We ran LAK ΔSCF on r²SCAN geometries on a Zn atom (with a share of the trapped electrons; neighbours O at 1.95, 1.99 and 2.04 Å; nearest metal Zn at 2.41 Å; 1.83 Å from the defect) at an O vacancy holding one H (charge -1; as H on metal; the missing O was bonded to 4 Zn; nearest metals Zn at 1.6 Å, Zn at 1.8 Å, Zn at 1.8 Å, Zn at 2.5 Å and Zn at 3.4 Å) in amorphous Ga-Zn oxide (Ga:Zn = 1:5) (remark: not checked against measurements; a learned potential made the glass; metals trap two of the electrons, and in HSE06 such forms are almost never as stable as charge +1; without the cell's charged background, about 0.2 eV higher per unit of positive charge) and found that its Zn 2p core-level binding energy shift relative to the Zn average in the defect-free film is -0.24 eV.
When a Zn atom (with a share of the trapped electrons; neighbours O at 1.98, 2.06 and 2.13 Å; nearest metal Ga at 2.44 Å; 1.72 Å from the defect) at an O vacancy holding one H (charge -1; as H on metal; the missing O was bonded to 2 Ga and 2 Zn; nearest metals Ga at 1.6 Å, Zn at 1.7 Å, Zn at 2.0 Å, Ga at 2.5 Å and Zn at 3.4 Å) in a-InGaZnO4 (cooling rate 3 K/ps) is calculated with HSE06 ΔSCF on r²SCAN geometries (remark: not checked against measurements; a learned potential made the glass; it may ionize in a larger cell; metals trap two of the electrons, and in HSE06 such forms are almost never as stable as charge +1; without the cell's charged background, about 0.2 eV higher per unit of positive charge), the Zn 2p core-level binding energy shift relative to the Zn average in the defect-free film is -0.16 eV.
When a Zn atom (with a share of the trapped electrons; neighbours O at 1.98, 2.03 and 2.08 Å; nearest metal Zn at 2.49 Å; 2.49 Å from the defect) at interstitial H (charge -1; as a hydroxyl; nearest metals Zn at 2.2 Å, Zn at 2.4 Å, Zn at 2.5 Å, Zn at 2.5 Å and Zn at 2.6 Å) in amorphous In-Zn oxide (In:Zn = 1:3) is calculated with r²SCAN ΔSCF (remark: not checked against measurements; a learned potential made the glass; it may ionize in a larger cell; metals trap two of the electrons, and in HSE06 such forms are almost never as stable as charge +1; without the cell's charged background, about 0.2 eV higher per unit of positive charge), the Zn 2p core-level binding energy shift relative to the Zn average in the defect-free film is 0.24 eV.
We ran LAK ΔSCF on r²SCAN geometries on a Zn atom (neighbours O at 1.91, 1.96, 2.01 and 2.01 Å; nearest metal In at 2.86 Å; 2.46 Å from the defect) at interstitial H (charge +1; as a hydroxyl; nearest metals Zn at 2.4 Å, Zn at 2.5 Å, Zn at 2.6 Å, In at 2.7 Å and Zn at 3.0 Å) in amorphous In-Zn oxide (In:Zn = 1:2) (remark: not checked against measurements; a learned potential made the glass; without the cell's charged background, about 0.2 eV higher per unit of positive charge) and found that its Zn 2p core-level binding energy shift relative to the Zn average in the defect-free film is 0.08 eV.
When a Zn atom (with a share of the trapped electrons; neighbours O at 1.85 and 2.33 Å; nearest metal Ga at 2.40 Å; 2.17 Å from the defect) at an O vacancy holding one H (charge -1; as H on metal; the missing O was bonded to 2 Ga and 1 Zn; nearest metals Ga at 1.7 Å, Ga at 2.0 Å, Zn at 2.2 Å, Ga at 3.6 Å and Ga at 3.6 Å) in amorphous GaZnO_x (Ga/Zn = 1/1) is calculated with HSE06 ΔSCF on r²SCAN geometries (remark: not checked against measurements; a learned potential made the glass; metals trap two of the electrons; without the cell's charged background, about 0.2 eV higher per unit of positive charge), the Zn 2p core-level binding energy shift relative to the Zn average in the defect-free film is 0.31 eV.
We ran r²SCAN ΔSCF on a Zn atom (neighbours O at 1.92, 1.96 and 1.97 Å; H at 1.64 Å; nearest metal Zn at 2.71 Å; 1.64 Å from the defect) at interstitial H (charge -1; as H on metal; nearest metals Zn at 1.6 Å, In at 1.9 Å, Zn at 2.2 Å, In at 3.2 Å and In at 3.2 Å) in amorphous InZnO_x (In/Zn = 1/1) (remark: not checked against measurements; a learned potential made the glass; usually not the lowest form at this charge; without the cell's charged background, about 0.2 eV higher per unit of positive charge) and found that its Zn 2p core-level binding energy shift relative to the Zn average in the defect-free film is 0.09 eV.
When a Zn atom (neighbours O at 1.82, 1.84 and 1.97 Å; nearest metal Zn at 2.75 Å; 2.13 Å from the defect) at an O vacancy (charge +2; the missing O was bonded to 2 Ga and 2 Zn; nearest metals Zn at 2.1 Å, Ga at 2.5 Å, Ga at 2.6 Å, Ga at 2.6 Å and Zn at 2.7 Å) in amorphous GaZnO_x (Ga/Zn = 1/2) is calculated with r²SCAN ΔSCF (remark: not checked against measurements; a learned potential made the glass; without the cell's charged background, about 0.2 eV higher per unit of positive charge), the Zn 2p core-level binding energy shift relative to the Zn average in the defect-free film is 0.13 eV.
We ran PBEsol ΔSCF on HSE06 geometries on a Zn atom (bonded to 4 O at 1.90 to 2.03 Å; 2.9 Å from the defect's centre; 5.3 Å into the amorphous InGaZn4O7 from the other interface) at interstitial H (charge +1; 6.9 Å into the amorphous InGaZn4O7 from the interface) in a stack of amorphous InGaZn4O7 capped with amorphous Al2O3 (remark: atoms' shifts narrowly missed their lab check; one small model of the interface; atoms move off their sites) and found that its Zn 2p binding energy shift with respect to the same atom without the defect is 0.66 eV, its contribution of initial-state effects to the zinc 2p XPS shift compared with the same atom without the defect is 0.82 eV and its core-hole screening contribution to the Zn 2p shift with respect to the same atom in the absence of the defect is -0.16 eV.
We ran r²SCAN ΔSCF on the metal atom (of those within 4 Å) whose 1s level changes most at interstitial H (charge +1) in amorphous In-Ga-Zn oxide (In:Ga:Zn = 1:1:2) (remark: not checked against measurements; a learned potential made the glass; without the cell's charged background, about 0.2 eV higher per unit of positive charge; some sites include a lasting rearrangement of the glass) and found that its Zn 2p ⟨ΔEb⟩ over 17 Zn sites (zero at the mean Zn binding energy of the film without defects) is 0.21 eV, its minimum Zn 2p core-level binding-energy shift over 17 Zn sites (relative to the Zn mean in the defect-free film) is -0.28 eV and its Zn 2p BE shift vs. the defect-free film's Zn mean (highest of 17 sites occupied by Zn) is 0.59 eV.